First-principles data

Task: estimate the rigid-ion Morse (force field) result for monoclinic BaSrMgSi2O7 in P21.
Answer: energy of mixing ΔE_mix (reference states: Ba2MgSi2O7 and Sr2MgSi2O7, both in space group P-421m) -1.530 meV atom⁻¹